monoclinic La4InGe (#11), neutral lanthanum self-interstitial, supercell size: 24 atoms, reference: pure elements
functional: PET-OMat-S (machine-learned potential)
formation energy: 0.61 eV

tetragonal PtAlO4 (#109), fluorine substituting for oxygen (next to 2 Al and 1 Pt), 1 out of 16
functional: r2SCAN+D3(BJ)
substitution energy: -1.85 eV

cubic TlTaF6 (#225)
functional: PBEsol
lattice constant a: 9.406 Å

monoclinic ordered WS1.5Te0.25Se0.25 (#6)
functional: PET-MAD-S 1.6+D3(BJ) (machine-learned potential)
bulk modulus: 60 GPa